DFT results

We ran r²SCAN on the Σ85 (11 7 0)[001] symmetric tilt grain boundary in bcc Mo and found that its nearest-neighbor Mo-Mo distance (shortest) is 2.43 angstrom.

We ran r²SCAN on the Σ13 (510)[001] symmetric tilt grain boundary in C11b MoSi2 and found that its nearest-neighbor Mo-Mo distance (shortest) is 3.02 angstrom, its min. Mo-Si interatomic distance, d_min is 2.43 angstrom and its nearest-neighbor Si-Si distance (shortest) is 2.45 angstrom.